Compound & Case & Method & Remark & Result \\
\hline
amorphous InGaZnO$_4$ cooled from the melt at 3 K/ps & 24 Ga atoms, undefected host, quenched structure no. 1 & r2SCAN with semicore states & such values missed their lab check; a learned potential made the glass & mean size of the quadrupole coupling C_Q of ⁷¹Ga (over all) 17.8 MHz; mean size of the quadrupole coupling C_Q of ⁷¹Ga (over the 15 bonded to 4 O) 20.5 MHz; mean size of the quadrupole coupling C_Q of ⁷¹Ga (over the 9 bonded to 5 O) 13.3 MHz \\
amorphous In-Ga-Zn-O (In:Ga:Zn = 2:2:1) & 28 Ga atoms, undefected host, quenched structure no. 7 & r2SCAN & such values missed their lab check; a learned potential made the glass & mean size of the quadrupole coupling C_Q of ⁷¹Ga (over all) 16.1 MHz; mean size of the quadrupole coupling C_Q of ⁷¹Ga (over the 18 bonded to 4 O) 17.2 MHz; mean size of the quadrupole coupling C_Q of ⁷¹Ga (over the 9 bonded to 5 O) 15.1 MHz \\